Relaxed structures from a DFT study of P on Mo's site at the ⟨100⟩ edge dislocation in Mo (Im-3m)

They can include metastable forms and reference structures, such as a clean host or a free molecule. Learned potentials proposed many of the starting structures, and made any amorphous part.

The defect in the dipole's cell (Mo587P), relaxed in PBEsol with the first 380 atoms held:
588
Lattice="33.1361 0 0 0.0801 30.9729 2.2131 0 0 8.8525" pbc="T T T"
Mo 2.434 0.115 2.214
Mo 15.677 0.063 2.215
Mo 5.752 0.269 2.214
Mo 12.323 0.321 2.215
Mo 9.05 0.395 2.215
Mo 23.997 1.814 2.214
Mo 20.755 1.873 2.214
Mo 27.247 1.895 2.215
Mo 30.522 2.029 2.214
Mo 17.471 2.063 2.214
Mo 0.67 2.172 2.214
Mo 3.99 2.324 2.214
Mo 14.122 2.3 2.215
Mo 7.349 2.524 2.214
Mo 10.694 2.629 2.215
Mo 22.416 4.029 2.215
Mo 25.617 4.036 2.215
Mo 19.206 4.133 2.215
Mo 28.83 4.128 2.214
Mo 15.973 4.303 2.215
Mo 32.056 4.253 2.214
Mo 2.166 4.386 2.214
Mo 5.458 4.538 2.214
Mo 12.685 4.525 2.216
Mo 8.857 4.796 2.215
Mo 24.039 6.228 2.215
Mo 20.884 6.273 2.215
Mo 27.196 6.273 2.215
Mo 17.724 6.394 2.215
Mo 30.359 6.372 2.214
Mo 0.39 6.494 2.215
Mo 3.573 6.622 2.215
Mo 11.289 6.626 2.218
Mo 14.548 6.554 2.215
Mo 6.757 6.777 2.215
Mo 19.416 8.543 2.215
Mo 22.511 8.459 2.215
Mo 25.614 8.457 2.215
Mo 28.721 8.528 2.214
Mo 31.82 8.642 2.214
Mo 16.344 8.687 2.215
Mo 1.76 8.773 2.214
Mo 13.34 8.846 2.216
Mo 4.787 8.926 2.214
Mo 7.712 9.121 2.216
Mo 10.466 9.086 2.216
Mo 21.018 10.728 2.215
Mo 24.078 10.677 2.214
Mo 27.144 10.715 2.214
Mo 30.202 10.817 2.214
Mo 17.98 10.856 2.215
Mo 0.104 10.951 2.214
Mo 14.979 11.032 2.215
Mo 3.113 11.105 2.214
Mo 12.019 11.245 2.215
Mo 6.087 11.284 2.215
Mo 9.059 11.44 2.216
Mo 31.664 13.139 2.214
Mo 16.539 13.212 2.215
Mo 1.531 13.295 2.214
Mo 13.554 13.409 2.215
Mo 4.524 13.46 2.214
Mo 7.526 13.598 2.215
Mo 10.556 13.59 2.215
Mo 33.128 15.487 2.214
Mo 2.993 15.645 2.214
Mo 6.005 15.781 2.215
Mo 9.036 15.83 2.215
Mo 12.066 15.757 2.214
Mo 1.456 17.835 2.215
Mo 13.58 17.935 2.214
Mo 4.477 17.969 2.215
Mo 10.555 18.044 2.214
Mo 7.514 18.054 2.215
Mo 2.918 20.157 2.215
Mo 12.102 20.246 2.214
Mo 5.977 20.26 2.215
Mo 9.043 20.297 2.214
Mo 4.4 22.446 2.214
Mo 7.506 22.517 2.214
Mo 10.61 22.515 2.213
Mo 2.761 24.602 2.214
Mo 5.925 24.702 2.214
Mo 9.081 24.747 2.214
Mo 12.236 24.702 2.214
Mo 1.064 26.721 2.214
Mo 4.29 26.847 2.214
Mo 13.915 26.841 2.214
Mo 7.504 26.938 2.214
Mo 10.705 26.945 2.214
Mo 32.45 28.802 2.214
Mo 2.599 28.945 2.214
Mo 15.65 28.911 2.214
Mo 5.874 29.08 2.214
Mo 12.366 29.101 2.214
Mo 9.124 29.161 2.214
Mo 17.444 30.911 2.214
Mo 30.687 30.859 2.214
Mo 0.778 0.038 4.427
Mo 4.091 0.192 4.427
Mo 13.983 0.196 4.428
Mo 7.407 0.346 4.428
Mo 10.68 0.395 4.428
Mo 22.375 1.824 4.427
Mo 25.617 1.842 4.427
Mo 19.115 1.961 4.427
Mo 28.881 1.958 4.428
Mo 32.161 2.1 4.427
Mo 2.322 2.247 4.427
Mo 15.801 2.174 4.428
Mo 5.661 2.414 4.427
Mo 12.339 2.514 4.428
Mo 9 2.595 4.428
Mo 24.013 4.018 4.428
Mo 20.811 4.069 4.428
Mo 27.222 4.077 4.428
Mo 17.583 4.215 4.428
Mo 30.44 4.188 4.428
Mo 0.538 4.319 4.428
Mo 14.342 4.405 4.428
Mo 3.791 4.456 4.427
Mo 7.144 4.661 4.428
Mo 10.455 4.899 4.429
Mo 22.459 6.238 4.428
Mo 25.615 6.241 4.428
Mo 19.301 6.326 4.428
Mo 28.774 6.317 4.427
Mo 31.938 6.432 4.428
Mo 16.128 6.475 4.428
Mo 1.97 6.557 4.427
Mo 12.932 6.615 4.43
Mo 5.148 6.69 4.428
Mo 8.415 6.878 4.427
Mo 24.06 8.447 4.428
Mo 20.96 8.493 4.428
Mo 27.167 8.486 4.428
Mo 17.872 8.609 4.428
Mo 30.271 8.582 4.427
Mo 0.225 8.705 4.427
Mo 3.281 8.844 4.428
Mo 14.824 8.769 4.429
Mo 11.86 8.926 4.429
Mo 6.259 9.002 4.428
Mo 9.098 9.301 4.43
Mo 22.546 10.692 4.428
Mo 25.611 10.685 4.427
Mo 19.496 10.786 4.428
Mo 28.675 10.76 4.427
Mo 16.474 10.94 4.428
Mo 31.725 10.88 4.427
Mo 1.613 11.026 4.427
Mo 13.495 11.123 4.428
Mo 4.602 11.191 4.428
Mo 7.555 11.398 4.428
Mo 10.557 11.389 4.429
Mo 0.031 13.216 4.427
Mo 15.046 13.31 4.428
Mo 3.028 13.378 4.427
Mo 6.022 13.54 4.428
Mo 12.062 13.508 4.428
Mo 9.043 13.622 4.428
Mo 1.492 15.567 4.427
Mo 4.498 15.715 4.428
Mo 13.567 15.676 4.427
Mo 7.518 15.821 4.428
Mo 10.553 15.811 4.428
Mo 2.965 17.906 4.428
Mo 5.994 18.022 4.428
Mo 12.071 18.002 4.427
Mo 9.035 18.062 4.428
Mo 4.446 20.214 4.428
Mo 7.51 20.289 4.427
Mo 10.575 20.283 4.427
Mo 2.85 22.392 4.428
Mo 5.954 22.488 4.427
Mo 9.06 22.527 4.427
Mo 12.161 22.481 4.427
Mo 4.346 24.657 4.427
Mo 7.506 24.734 4.427
Mo 10.661 24.736 4.427
Mo 2.68 26.786 4.427
Mo 5.898 26.898 4.427
Mo 12.31 26.905 4.427
Mo 9.107 26.956 4.427
Mo 0.96 28.874 4.427
Mo 4.24 29.016 4.427
Mo 14.005 29.014 4.428
Mo 7.503 29.132 4.427
Mo 10.745 29.151 4.428
Mo 32.342 30.936 4.427
Mo 2.434 0.115 6.641
Mo 15.677 0.063 6.641
Mo 5.753 0.269 6.64
Mo 12.323 0.321 6.641
Mo 9.05 0.395 6.641
Mo 23.997 1.814 6.641
Mo 20.755 1.873 6.64
Mo 27.247 1.895 6.641
Mo 30.522 2.029 6.641
Mo 17.471 2.063 6.641
Mo 0.67 2.172 6.641
Mo 3.99 2.324 6.64
Mo 14.122 2.3 6.641
Mo 7.349 2.524 6.641
Mo 10.694 2.629 6.641
Mo 22.416 4.029 6.641
Mo 25.617 4.036 6.641
Mo 19.206 4.133 6.641
Mo 28.83 4.128 6.641
Mo 15.973 4.303 6.641
Mo 32.056 4.253 6.641
Mo 2.166 4.386 6.641
Mo 5.458 4.538 6.64
Mo 12.685 4.525 6.642
Mo 8.857 4.797 6.641
Mo 24.039 6.228 6.641
Mo 20.884 6.273 6.641
Mo 27.196 6.273 6.641
Mo 17.724 6.394 6.641
Mo 30.359 6.372 6.64
Mo 0.39 6.494 6.641
Mo 3.573 6.622 6.641
Mo 11.289 6.626 6.643
Mo 14.548 6.554 6.642
Mo 6.757 6.777 6.641
Mo 19.416 8.543 6.641
Mo 22.511 8.459 6.641
Mo 25.614 8.457 6.641
Mo 28.721 8.528 6.641
Mo 31.82 8.642 6.64
Mo 16.344 8.687 6.642
Mo 1.76 8.773 6.64
Mo 13.34 8.846 6.643
Mo 4.787 8.926 6.641
Mo 7.712 9.121 6.642
Mo 10.466 9.086 6.643
Mo 21.018 10.728 6.641
Mo 24.078 10.677 6.641
Mo 27.144 10.715 6.64
Mo 30.202 10.817 6.64
Mo 17.98 10.856 6.641
Mo 0.104 10.951 6.64
Mo 14.979 11.032 6.641
Mo 3.113 11.105 6.64
Mo 12.019 11.245 6.641
Mo 6.087 11.284 6.641
Mo 9.059 11.44 6.642
Mo 31.664 13.139 6.64
Mo 16.539 13.212 6.641
Mo 1.531 13.295 6.64
Mo 13.554 13.409 6.641
Mo 4.524 13.46 6.64
Mo 7.526 13.598 6.641
Mo 10.556 13.59 6.641
Mo 33.128 15.487 6.64
Mo 2.993 15.645 6.641
Mo 6.005 15.781 6.641
Mo 9.036 15.83 6.641
Mo 12.066 15.757 6.641
Mo 1.456 17.835 6.641
Mo 13.58 17.935 6.64
Mo 4.477 17.969 6.641
Mo 10.555 18.044 6.64
Mo 7.514 18.054 6.641
Mo 2.918 20.157 6.641
Mo 12.102 20.246 6.64
Mo 5.977 20.26 6.641
Mo 9.043 20.297 6.64
Mo 4.4 22.446 6.641
Mo 7.506 22.517 6.64
Mo 10.61 22.515 6.64
Mo 2.761 24.602 6.641
Mo 5.925 24.702 6.64
Mo 9.081 24.747 6.64
Mo 12.236 24.702 6.64
Mo 1.064 26.721 6.64
Mo 4.29 26.847 6.64
Mo 13.915 26.841 6.64
Mo 7.504 26.938 6.64
Mo 10.705 26.945 6.64
Mo 32.45 28.802 6.641
Mo 2.599 28.945 6.64
Mo 15.65 28.911 6.64
Mo 5.874 29.08 6.64
Mo 12.366 29.101 6.641
Mo 9.124 29.161 6.64
Mo 17.444 30.911 6.64
Mo 30.687 30.859 6.641
Mo 0.778 0.038 8.854
Mo 4.091 0.192 8.854
Mo 13.983 0.196 8.854
Mo 7.407 0.346 8.854
Mo 10.68 0.395 8.855
Mo 22.375 1.824 8.854
Mo 25.617 1.842 8.854
Mo 19.115 1.961 8.854
Mo 28.881 1.958 8.855
Mo 32.161 2.1 8.854
Mo 2.322 2.247 8.854
Mo 15.801 2.174 8.855
Mo 5.661 2.414 8.854
Mo 12.339 2.514 8.855
Mo 9 2.595 8.855
Mo 24.013 4.018 8.855
Mo 20.811 4.069 8.854
Mo 27.222 4.077 8.854
Mo 17.583 4.215 8.854
Mo 30.44 4.188 8.854
Mo 0.538 4.319 8.854
Mo 14.341 4.405 8.855
Mo 3.791 4.456 8.854
Mo 7.144 4.661 8.855
Mo 10.456 4.897 8.856
Mo 22.459 6.238 8.855
Mo 25.615 6.241 8.855
Mo 19.301 6.326 8.855
Mo 28.774 6.317 8.854
Mo 31.938 6.432 8.855
Mo 16.128 6.475 8.855
Mo 1.97 6.557 8.854
Mo 12.932 6.615 8.857
Mo 5.148 6.69 8.855
Mo 8.415 6.878 8.854
Mo 24.06 8.447 8.855
Mo 20.96 8.493 8.855
Mo 27.167 8.486 8.854
Mo 17.872 8.609 8.855
Mo 30.271 8.582 8.854
Mo 0.225 8.705 8.854
Mo 3.281 8.844 8.854
Mo 14.824 8.769 8.856
Mo 11.86 8.926 8.856
Mo 6.259 9.002 8.855
Mo 9.098 9.301 8.856
Mo 22.546 10.692 8.854
Mo 25.611 10.685 8.854
Mo 19.496 10.786 8.855
Mo 28.675 10.76 8.854
Mo 16.474 10.94 8.855
Mo 31.725 10.88 8.854
Mo 1.613 11.026 8.854
Mo 13.495 11.123 8.855
Mo 4.602 11.192 8.854
Mo 7.555 11.398 8.854
Mo 10.557 11.389 8.855
Mo 0.031 13.216 8.854
Mo 15.046 13.31 8.855
Mo 3.028 13.378 8.854
Mo 6.022 13.54 8.855
Mo 12.062 13.508 8.855
Mo 9.043 13.622 8.855
Mo 1.492 15.567 8.854
Mo 4.498 15.715 8.855
Mo 13.567 15.676 8.854
Mo 7.518 15.821 8.855
Mo 10.553 15.811 8.854
Mo 2.965 17.906 8.854
Mo 5.994 18.022 8.855
Mo 12.071 18.002 8.854
Mo 9.035 18.062 8.854
Mo 4.446 20.214 8.854
Mo 7.51 20.289 8.854
Mo 10.575 20.283 8.854
Mo 2.85 22.392 8.854
Mo 5.954 22.488 8.854
Mo 9.06 22.527 8.854
Mo 12.161 22.481 8.854
Mo 4.346 24.657 8.854
Mo 7.506 24.734 8.854
Mo 10.661 24.736 8.853
Mo 2.68 26.786 8.854
Mo 5.898 26.898 8.854
Mo 12.31 26.905 8.854
Mo 9.107 26.956 8.854
Mo 0.96 28.874 8.854
Mo 4.24 29.016 8.854
Mo 14.005 29.014 8.854
Mo 7.503 29.132 8.854
Mo 10.745 29.151 8.854
Mo 32.342 30.936 8.854
Mo 22.737 21.917 2.15
Mo 22.564 12.931 2.214
Mo 25.606 12.92 2.214
Mo 19.54 13.042 2.215
Mo 28.644 13.004 2.215
Mo 24.083 15.144 2.213
Mo 21.055 15.226 2.212
Mo 27.115 15.193 2.211
Mo 30.127 15.332 2.213
Mo 18.057 15.401 2.213
Mo 15.068 15.587 2.214
Mo 22.562 17.387 2.211
Mo 25.596 17.366 2.212
Mo 28.593 17.515 2.214
Mo 19.575 17.583 2.211
Mo 31.587 17.682 2.214
Mo 16.589 17.772 2.213
Mo 24.066 19.514 2.239
Mo 27.032 19.685 2.221
Mo 21.127 19.759 2.217
Mo 29.999 19.875 2.213
Mo 18.165 19.958 2.211
Mo 33.011 20.025 2.215
Mo 15.153 20.122 2.213
Mo 25.388 21.808 2.183
Mo 19.842 22.143 2.2
Mo 28.305 22.05 2.203
Mo 31.346 22.201 2.211
Mo 1.296 22.333 2.214
Mo 16.803 22.289 2.21
Mo 13.713 22.43 2.213
Mo 26.327 24.184 2.217
Mo 29.528 24.348 2.214
Mo 18.583 24.422 2.215
Mo 21.854 24.374 2.214
Mo 32.721 24.478 2.215
Mo 15.402 24.576 2.214
Mo 24.284 26.16 2.207
Mo 27.642 26.423 2.21
Mo 20.422 26.458 2.211
Mo 30.947 26.584 2.213
Mo 17.146 26.668 2.214
Mo 22.426 28.335 2.208
Mo 25.767 28.444 2.21
Mo 29.124 28.645 2.215
Mo 18.991 28.677 2.214
Mo 24.07 30.575 2.214
Mo 20.797 30.652 2.214
Mo 27.367 30.703 2.215
Mo 24.085 12.913 4.427
Mo 21.049 12.976 4.427
Mo 27.127 12.952 4.427
Mo 18.036 13.123 4.428
Mo 30.156 13.068 4.427
Mo 22.567 15.169 4.427
Mo 25.601 15.154 4.427
Mo 19.554 15.307 4.427
Mo 28.622 15.257 4.427
Mo 31.627 15.409 4.428
Mo 16.563 15.494 4.427
Mo 24.078 17.361 4.427
Mo 27.098 17.43 4.427
Mo 21.063 17.478 4.427
Mo 30.09 17.6 4.428
Mo 18.084 17.679 4.427
Mo 33.088 17.761 4.428
Mo 15.09 17.861 4.427
Mo 22.564 19.589 4.427
Mo 25.575 19.567 4.428
Mo 28.517 19.789 4.428
Mo 19.646 19.875 4.426
Mo 16.662 20.041 4.426
Mo 31.504 19.952 4.428
Mo 1.394 20.095 4.428
Mo 13.63 20.19 4.427
Mo 24.026 21.651 4.426
Mo 26.837 21.98 4.427
Mo 21.311 22.074 4.425
Mo 29.815 22.132 4.429
Mo 18.335 22.211 4.425
Mo 32.884 22.27 4.428
Mo 15.266 22.364 4.427
Mo 24.686 24.086 4.429
Mo 27.952 24.281 4.428
Mo 20.204 24.37 4.424
Mo 31.138 24.415 4.428
Mo 1.178 24.541 4.427
Mo 17.002 24.494 4.427
Mo 13.824 24.645 4.427
Mo 22.674 26.074 4.426
Mo 25.966 26.31 4.428
Mo 29.317 26.513 4.428
Mo 18.771 26.572 4.426
Mo 32.576 26.653 4.427
Mo 15.537 26.757 4.427
Mo 24.12 28.374 4.427
Mo 20.779 28.458 4.426
Mo 27.455 28.552 4.428
Mo 30.794 28.724 4.428
Mo 17.315 28.801 4.427
Mo 22.44 30.574 4.427
Mo 25.713 30.624 4.427
Mo 19.137 30.779 4.427
Mo 29.028 30.779 4.428
Mo 22.564 12.932 6.641
Mo 25.606 12.92 6.64
Mo 19.54 13.042 6.64
Mo 28.644 13.004 6.639
Mo 24.083 15.144 6.641
Mo 21.055 15.227 6.642
Mo 27.115 15.193 6.643
Mo 30.127 15.332 6.642
Mo 18.057 15.4 6.641
Mo 15.068 15.587 6.64
Mo 22.562 17.387 6.642
Mo 25.596 17.366 6.642
Mo 28.593 17.515 6.642
Mo 19.575 17.583 6.642
Mo 31.587 17.682 6.641
Mo 16.589 17.773 6.64
Mo 24.065 19.514 6.614
Mo 27.031 19.685 6.634
Mo 21.127 19.759 6.636
Mo 29.998 19.875 6.644
Mo 18.164 19.959 6.641
Mo 33.011 20.025 6.642
Mo 15.153 20.122 6.64
Mo 19.842 22.144 6.649
Mo 31.346 22.202 6.645
Mo 1.296 22.333 6.641
Mo 16.803 22.289 6.642
Mo 13.713 22.43 6.641
Mo 26.327 24.184 6.638
Mo 29.528 24.349 6.642
Mo 18.583 24.422 6.636
Mo 21.853 24.375 6.633
Mo 32.721 24.478 6.64
Mo 15.403 24.575 6.639
Mo 24.285 26.16 6.648
Mo 27.642 26.423 6.646
Mo 20.421 26.458 6.64
Mo 30.947 26.584 6.643
Mo 17.146 26.668 6.64
Mo 22.426 28.335 6.646
Mo 25.768 28.445 6.644
Mo 29.124 28.644 6.641
Mo 18.991 28.677 6.64
Mo 24.07 30.576 6.641
Mo 20.797 30.652 6.639
Mo 27.367 30.703 6.641
Mo 25.388 21.807 6.673
Mo 22.737 21.917 6.699
Mo 28.305 22.05 6.653
Mo 24.085 12.915 8.853
Mo 21.048 12.976 8.854
Mo 27.127 12.953 8.853
Mo 18.037 13.125 8.854
Mo 30.156 13.069 8.853
Mo 22.565 15.165 8.853
Mo 25.603 15.15 8.853
Mo 19.552 15.304 8.853
Mo 28.625 15.254 8.854
Mo 31.63 15.408 8.854
Mo 16.561 15.494 8.854
Mo 24.076 17.352 8.853
Mo 27.094 17.429 8.853
Mo 21.066 17.477 8.853
Mo 30.086 17.601 8.855
Mo 18.086 17.679 8.853
Mo 33.085 17.761 8.854
Mo 15.091 17.862 8.853
Mo 22.602 19.627 8.853
Mo 25.53 19.597 8.854
Mo 28.495 19.779 8.854
Mo 19.673 19.879 8.852
Mo 16.674 20.042 8.853
Mo 31.494 19.952 8.854
Mo 1.391 20.095 8.854
Mo 13.635 20.189 8.853
P 24.058 21.617 8.852
Mo 26.773 21.977 8.854
Mo 21.393 22.117 8.851
Mo 29.796 22.129 8.854
Mo 18.356 22.216 8.852
Mo 32.881 22.269 8.854
Mo 15.267 22.363 8.853
Mo 24.614 23.978 8.854
Mo 27.949 24.275 8.854
Mo 20.192 24.373 8.851
Mo 31.134 24.414 8.854
Mo 1.178 24.541 8.853
Mo 16.998 24.496 8.853
Mo 13.823 24.645 8.853
Mo 22.667 26.037 8.852
Mo 25.929 26.279 8.854
Mo 29.307 26.511 8.854
Mo 18.766 26.574 8.852
Mo 32.575 26.652 8.854
Mo 15.537 26.757 8.853
Mo 24.117 28.372 8.853
Mo 20.777 28.461 8.852
Mo 27.451 28.549 8.854
Mo 30.796 28.724 8.854
Mo 17.314 28.801 8.853
Mo 22.441 30.575 8.853
Mo 25.712 30.624 8.854
Mo 19.137 30.779 8.853
Mo 29.025 30.777 8.854
